## OH-terminated α-cristobalite SiO<sub>2</sub>(101) with 4.9 single Si-OH groups per nm², band of the Si-O stretch of OH bonded to Si (mixed with the motion of the slab's own bonds; bend of OH bonded to Si; the higher in wavenumber of 2 such; 6 modes per cell) at the reacting site after the step Zr-O-H* + HfCl4 → Zr-O-HfCl3* + HCl (earlier: ZrCl4 binds at O-H and loses Cl as HCl, then H2O replaces the grafted group's Cl with OH, releasing HCl (three times)), slab model with a cell area of 1.6 nm²
r2SCAN+rVV10 results
remark: such values missed their lab check in r2SCAN+rVV10; the product may have lower forms
harmonic frequency ω of the band's lowest-frequency mode: 953 cm-1
upper end of the band's harmonic frequency range: 998 cm-1